With HSE06@PBE, we obtain for InAlPAs [Pmm2] (uniaxially strained by +1.5% along [001]) a calculated electronic band gap of 1.73 eV. With HSE06, we obtain for beta-iron disilicide ((100) in-plane biaxial strain of -3%) a calculated electronic band gap of 1.67 eV. In experiments on unstrained FeSi2 (β, Cmce), the band gap is 0.86 eV (quasidirect).